Calculated properties

At the r²SCAN level, Ca2Au3ZnAl4 (space group No. 115) shows a nearest-neighbour Au–Al distance of 2.51 angstrom, a nearest-neighbour Zn–Al distance of 2.58 angstrom and a nearest-neighbour Ca–Al distance of 3.28 angstrom. According to r²SCAN+rVV10, KAgBiCl5 (space group No. 15) has an energy above hull (E_hull) of 54 meV atom⁻¹, a cohesive energy of 2.99 eV atom⁻¹, a ρ_calc of 3.75 g/cc and a formation energy with SOC of -1.284 eV atom⁻¹. According to r²SCAN, TlCoUS3 (space group No. 63) has a magnitude of m_s(Co) with SOC of 1.89 Bohr magnetons, a magnitude of m_s(U) with SOC of 1.82 Bohr magnetons and a spin contribution to the total magnetic moment with SOC of 0.11 μB per formula unit. At the r²SCAN+rVV10 level, Fr5IBr4 (space group No. 71) shows an EFG tensor eigenvalue V_zz for I of -2.39 ×10²¹ V/m², an iodine electric field gradient (EFG) asymmetry parameter of 0.97, an unsigned quadrupole coupling constant (QCC) of I of 39.8 MHz and a highest NQR transition frequency for I of 10.6 MHz. According to r²SCAN+rVV10, EuGdAgTe3 (space group No. 11) has an Ag 4d projected DOS at the Fermi level (states/eV per Ag atom) of 0.001, a Eu 5d projected DOS at the Fermi level (states/eV per Eu atom) of 0.005, a Eu 4f projected DOS at the Fermi level (states/eV per Eu atom) of 0.86, a Gd 5d projected DOS at the Fermi level (states/eV per Gd atom) of 0.006, a Gd 4f projected DOS at the Fermi level (states/eV per Gd atom) of 0.00 and a Te 5s projected DOS at the Fermi level (states/eV per Te atom) of 0.00. According to r²SCAN+U, GaUBr5 (space group No. 15) has a Br 4p electron count per atom (filled states) of 5.2 and an occupied Br 4p band centre relative to the VBM of -1.97 eV. At the r²SCAN level, ScZr2Zn5 (space group No. 139) shows an EFG tensor eigenvalue V_zz for Sc of -1.09 ×10²¹ V/m², a scandium electric field gradient (EFG) asymmetry parameter of 0.00, an unsigned quadrupole coupling constant (QCC) of Sc of 5.79 MHz, a highest NQR transition frequency for Sc of 1.24 MHz, an EFG tensor eigenvalue V_zz for Zr of 2.73 ×10²¹ V/m² and a zirconium electric field gradient (EFG) asymmetry parameter of 0.00. According to r²SCAN, MgHf2Pt3 (space group No. 74) has an imaginary part of the dielectric constant due to interband transitions at 3 eV of 6.2 and an imaginary part of the dielectric constant due to interband transitions at 5 eV of 14.